DFT results

Calculations on a (100) slab of tetragonal AlNaTe<sub>2</sub> (I4/mcm, No. 140) (outermost layer Te, subsurface NaAl, from the bulk band edges) with hybrid DFT (HSE06) yield an E<sub>vac</sub> − E<sub>CBM</sub> of 3.98 eV.